Calculated properties

Compound, Symmetry, System, Functional, Remark, Result
trigonal Pb₂Bi₂Se₅, "P3̄m1, no. 164", (0001)-plane biaxial strain: -1%, rev-vdW-DF2, -, strain energy E_s 1.592 meV atom⁻¹; mean in-plane stress σ_∥ (positive = tensile) -0.777 GPa
orthorhombic TaWSe₄, "Pmmn, no. 59", "+2% strain along the [001] axis, no transverse cell relaxation", PBE+D3(BJ), -, strain energy E_s 3.978 meV atom⁻¹; uniaxial tensile stress (negative in compression) 3.187 GPa
orthorhombic Ag₂CuSn, "Pmm2, no. 25", (010)-plane biaxial strain: +1%, PBE, doubtful, strain energy E_s 1.085 meV atom⁻¹
cubic Mg₃CdO₄, "Pm3̄m, no. 221", (001)-plane biaxial strain: +1%, PET-OMat-S (machine-learned potential), -, strain energy E_s 1.580 meV atom⁻¹; mean in-plane stress σ_∥ (positive = tensile) 2.253 GPa
tetragonal Ba₄Zr₃SnO₁₂, "P4/mmm, no. 123", "under biaxial strain of +2% in the (001) plane, other dimensions fixed", MACE-MPA-0 (machine-learned potential), -, strain energy E_s 12.31 meV atom⁻¹; mean in-plane stress σ_∥ (positive = tensile) 6.100 GPa
orthorhombic As₄S₄TeSe, "Imm2, no. 44", +3% strain applied along the [100] axis, rev-vdW-DF2, -, strain energy E_s 4.810 meV atom⁻¹; uniaxial tensile stress (negative in compression) 1.862 GPa
monoclinic SiGe₅N₈, "Pm, no. 6", (001)-plane biaxial strain: +1.5%, PBEsol, -, strain energy E_s 5.840 meV atom⁻¹; mean in-plane stress σ_∥ (positive = tensile) 5.252 GPa
tetragonal Li₄NbO₄, "I4/m, no. 87", +0.5% strain applied along the [100] axis, MACE-MPA-0 (machine-learned potential), -, strain energy E_s 0.059 meV atom⁻¹; uniaxial tensile stress (negative in compression) 0.347 GPa
LiAuS, Fddd, +3% biaxial strain in the (100) plane, PET-OMat-S+D3(BJ) (machine-learned potential), -, strain energy E_s 7.175 meV atom⁻¹; mean in-plane stress σ_∥ (positive = tensile) 1.763 GPa
hexagonal K₅AgSe₃, "P6̄2m, no. 189", (0001)-plane biaxial strain: -1.5%, PBEsol, -, strain energy E_s 2.911 meV atom⁻¹; mean in-plane stress σ_∥ (positive = tensile) -0.872 GPa
monoclinic CaLa₂TiO₆, "P2₁/c, no. 14", -1.5% strain applied along the [010] axis, LDA, -, strain energy E_s 1.357 meV atom⁻¹; uniaxial tensile stress (negative in compression) -2.221 GPa
trigonal AuCuSn₂, "P3̄m1, no. 164", -3% strain applied along the [0001] axis, PET-OMAD-S (machine-learned potential), -, strain energy E_s 6.735 meV atom⁻¹; uniaxial tensile stress (negative in compression) -3.925 GPa
elpasolite Cs₂LiLaCl₆, "Fm3̄m, no. 225", "+1.5% shear, axes [001] and [110]", PET-OMAD-S (machine-learned potential), -, strain energy E_s -1.395 meV atom⁻¹; σ_shear -0.170 GPa
tetragonal NaLaZr₂O₆, "I4̄2m, no. 121", (001)-plane biaxial strain: -1%, PBE, -, strain energy E_s 2.517 meV atom⁻¹; mean in-plane stress σ_∥ (positive = tensile) -2.802 GPa
orthorhombic Ge₂SSe, "Pmn2₁, no. 31", (010)-plane biaxial strain: +1.2%, LDA, -, strain energy E_s 1.758 meV atom⁻¹; mean in-plane stress σ_∥ (positive = tensile) 1.331 GPa
KSbSe2, P2/c, -4.5% biaxial strain in the (100) plane, PET-MAD-S 1.6 (machine-learned potential), -, strain energy E_s 11.73 meV atom⁻¹; mean in-plane stress σ_∥ (positive = tensile) -1.371 GPa
trigonal Pb₂Ge₅Si₅, "P3m1, no. 156", (0001)-plane biaxial strain: +0.8%, MACE-MPA-0 (machine-learned potential), -, strain energy E_s 1.126 meV atom⁻¹; mean in-plane stress σ_∥ (positive = tensile) 0.903 GPa
tetragonal GaAl₄P₅, "I4̄m2, no. 119", (001)-plane biaxial strain: -0.5%, AM05, -, strain energy E_s 0.419 meV atom⁻¹; mean in-plane stress σ_∥ (positive = tensile) -0.660 GPa
PbBrI, P3m1, +1.6% biaxial strain in the (0001) plane, r²SCAN+rVV10, -, strain energy E_s 1.715 meV atom⁻¹; mean in-plane stress σ_∥ (positive = tensile) 0.468 GPa
Ta2O5, Cmmm, "+2% biaxial strain in the (100) plane, other dimensions held", PBEsol, -, strain energy E_s 18.89 meV atom⁻¹; mean in-plane stress σ_∥ (positive = tensile) 10.73 GPa
cubic SrTiO₃, "Pm3̄m, no. 221", (001)-plane biaxial strain: +1%, PBEsol, -, strain energy E_s 2.551 meV atom⁻¹; mean in-plane stress σ_∥ (positive = tensile) 3.699 GPa
trigonal AlB₃N₂P₂, "P3m1, no. 156", (0001)-plane biaxial strain: +1.2%, r²SCAN+D3(BJ), doubtful, strain energy E_s 5.965 meV atom⁻¹
CaMg2Sb2, P-3m1, +1.5% biaxial strain in the (0001) plane, WC, -, strain energy E_s 3.210 meV atom⁻¹; mean in-plane stress σ_∥ (positive = tensile) 1.379 GPa
monoclinic Cu₂CdSnO₄, "C2/m, no. 12", "under biaxial strain of +2% in the (001) plane, other dimensions fixed", PBEsol, -, strain energy E_s 10.11 meV atom⁻¹; mean in-plane stress σ_∥ (positive = tensile) 6.168 GPa
Hf₂TiSnS₈, -, "nanosheet, under an in-plane biaxial strain of +3.2%", PBEsol, -, strain energy E_s 19.70 meV atom⁻¹; mean normal membrane stress (tension positive) 2.605 N/m
B1 PbSe, -, -1% strain applied along the [111] axis, GFN1-xTB (tight binding), -, strain energy E_s 0.392 meV atom⁻¹; uniaxial tensile stress (negative in compression) -0.482 GPa
monoclinic Hf₂ZrTiO₈, "Pm, no. 6", (010)-plane biaxial strain: +1.5%, PBEsol, -, strain energy E_s 5.054 meV atom⁻¹; mean in-plane stress σ_∥ (positive = tensile) 5.116 GPa
orthorhombic MgCdHg₂Te₄, "Pmm2, no. 25", -1.5% strain applied along the [001] axis, r2SCAN, -, strain energy E_s 0.558 meV atom⁻¹; uniaxial tensile stress (negative in compression) -0.321 GPa
rhombohedral Co₃NiSi₈, "R3̄m, no. 166", (101̄0)-plane biaxial strain: +1%, PET-OMat-S (machine-learned potential), -, strain energy E_s 1.968 meV atom⁻¹; mean in-plane stress σ_∥ (positive = tensile) 2.347 GPa
monoclinic Pb₄Zn₂SeTe₅, "Pm, no. 6", -1% strain applied along the [100] axis, PBE, -, strain energy E_s 0.213 meV atom⁻¹; uniaxial tensile stress (negative in compression) -0.153 GPa
monoclinic Cd₃ZnSe₄, "Cm, no. 8", "under biaxial strain of +2% in the (010) plane, other dimensions fixed", PBEsol, doubtful, strain energy E_s 7.100 meV atom⁻¹
monoclinic GeSiN₂O, "Cm, no. 8", (001)-plane biaxial strain: +1.5%, PET-OMat-S (machine-learned potential), -, strain energy E_s 4.704 meV atom⁻¹; mean in-plane stress σ_∥ (positive = tensile) 4.152 GPa